First-principles data

Task: estimate the RPA@r2SCAN result for cubic NbSn (No. 221).
Answer: relative energy E_rel (reference: I4/mmm structure) 110.0 meV/atom

Task: estimate the PBEsol result for A-type Y2O3 (P-3m1).
Answer: density ρ 5.659 g/cm3, average nearest-neighbor distance 2.257 Å, lattice parameter a 3.637 Å, c lattice constant 5.785 Å and Y-site bond length averaged over the 7 nearest neighbours 2.356 Å
Experimentally, Y2O3 (Ia-3) has a density of 5.031 g/cm³ (theoretical density of full-dense solid).

Task: estimate the PBEsol result for orthorhombic ScGe3 (No. 63).
Answer: calculated band-gap energy 0.00 eV

Task: estimate the PET-MAD-S 1.6 (machine-learned potential) result for triclinic SnSiGeO6 (No. 1) (+2.4% (010) biaxial strain, out-of-plane dimension fixed).
Answer: energy relative to the unstrained structure 3.814 meV/atom and mean in-plane stress (negative in compression) 1.658 GPa